With harmonic transition-state theory on r²SCAN+rVV10//rev-vdW-DF2, we obtain for the reaction Co(iPr-amd)2* → Co(CH3CH(CH2)NC(CH3)NCH(CH3)CH3)(iPr-amd)* + H* on Co/Si-terminated CoSi(100) precovered with 0.6 iPr-amd per nm² (1.56 nm² cell, iPr-amd: N,N'-diisopropylacetamidinate) (remark: the same calculation in rev-vdW-DF2 missed its lab check on clean surfaces' barriers; the energy of spin polarization is rev-vdW-DF2's; an adsorbed state may be short-lived; the barrier may be far too high, as the path may not begin at the reactant's lowest pose; the slab's lower magnetic state isn't used; may be too fast, as any rise to the separated fragments isn't counted; may be off by tenths of an eV, from the treatment of spin; may be bound too weakly, as this method favours another spin) a log10 of the forward rate constant in s⁻¹ (200 °C) of -1.2, a log10 of the forward rate constant in s⁻¹ (300 °C) of 1.1 and a log10 of the forward rate constant in s⁻¹ (400 °C) of 2.6.

With harmonic transition-state theory on RPBE//rev-vdW-DF2, we obtain for the reaction CH4* → CH3* + H* on Al-terminated D023-ZrAl3(110) a log10 of the forward rate constant in s⁻¹ (200 °C) of -4.1, a log10 of the forward rate constant in s⁻¹ (300 °C) of -1.5, a log10 of the forward rate constant in s⁻¹ (400 °C) of 0.3, a log10 of the backward rate constant in s⁻¹ (300 °C, per site at unit coverages) of 2.3 and a log10 of the reaction probability per collision from the gas (300 °C) of -14.4.

With harmonic transition-state theory on r²SCAN+rVV10//rev-vdW-DF2, we obtain for the reaction COOH* → CO* + OH* on Al/Cu-terminated η2-CuAl(001) (axes b < c < a) (remark: the same calculation in rev-vdW-DF2 missed its lab check on barriers) a log10 of the forward rate constant in s⁻¹ (200 °C) of 6.5, a log10 of the forward rate constant in s⁻¹ (300 °C) of 7.7, a log10 of the forward rate constant in s⁻¹ (400 °C) of 8.6 and a log10 of the backward rate constant in s⁻¹ (300 °C, per site at unit coverages) of 4.9.

Calculations on the decomposition of surface-bound HCHO to surface-bound CH2 and O on Rh(111) with 9.9 coadsorbed CO per nm² (1.01 nm² of surface per periodic cell) with harmonic transition-state theory on RPBE//rev-vdW-DF2 (remark: the reactant is unbound in this method, so this means little) yield a log10 of the forward rate constant in s⁻¹ (200 °C) of -6.2, a log10 of the forward rate constant in s⁻¹ (300 °C) of -3.0 and a log10 of the forward rate constant in s⁻¹ (400 °C) of -0.8.

Calculations on the reaction W(C6H6)* + O* → W(cyclo[CCHCHCHCHCH])* + OH* on W(110) with harmonic transition-state theory on RPBE//rev-vdW-DF2 (remark: an adsorbate's ring lies on the surface, and has nearly left its metal; the barrier may be far too high, as the path may not begin at the reactant's lowest pose) yield a log10 of the forward rate constant in s⁻¹ (200 °C, per site at unit coverages) of -2.1, a log10 of the forward rate constant in s⁻¹ (300 °C, per site at unit coverages) of 0.7, a log10 of the forward rate constant in s⁻¹ (400 °C, per site at unit coverages) of 2.6 and a log10 of the backward rate constant in s⁻¹ (300 °C, per site at unit coverages) of 7.1.

With harmonic transition-state theory on rev-vdW-DF2, we obtain for the reaction NH* → H* + N* on Al/Ni-terminated NiAl(110) precovered with 7.5 Al(CH3) per nm² (0.94 nm² of surface per periodic cell) (remark: this method missed its lab check on clean surfaces' barriers; an adsorbed state may be short-lived; the barrier may be too high, as the path starts above the reactants' lowest state; the surface itself rearranges; the layer rearranges into a higher form than its reference, and a lower one may exist) a log10 of the forward rate constant in s⁻¹ (200 °C) of -14.6, a log10 of the forward rate constant in s⁻¹ (300 °C) of -9.7 and a log10 of the forward rate constant in s⁻¹ (400 °C) of -6.2.

With harmonic transition-state theory on r²SCAN+rVV10//rev-vdW-DF2, we obtain for the reaction Sc(Me-amd)3* → Sc(Me-amd)2* + Me-amd* on Al/Sc-terminated Al3Sc(111) precovered with 2.5 CH3CH(CH2)CH3 per nm² (2.03 nm² cell, Me-amd: N,N'-dimethylacetamidinate) (remark: the same calculation in rev-vdW-DF2 missed its lab check on clean surfaces' barriers; may be too fast, as any rise to the separated fragments isn't counted) a log10 of the forward rate constant in s⁻¹ (200 °C) of 0.0, a log10 of the forward rate constant in s⁻¹ (300 °C) of 2.3, a log10 of the forward rate constant in s⁻¹ (400 °C) of 4.0 and a log10 of the reaction probability per collision from the gas (300 °C, if the layer doesn't block it) of -4.8.

Calculations on the reaction CCHCHCC* → CHCHCC* + C* on Al/Ru-terminated RuAl(110) with harmonic transition-state theory on optB88-vdW//rev-vdW-DF2 (remark: the same calculation in rev-vdW-DF2 missed its lab check on barriers) yield a log10 of the forward rate constant in s⁻¹ (200 °C) of -1.6, a log10 of the forward rate constant in s⁻¹ (300 °C) of 1.0, a log10 of the forward rate constant in s⁻¹ (400 °C) of 2.9 and a log10 of the backward rate constant in s⁻¹ (300 °C, per site at unit coverages) of 2.5.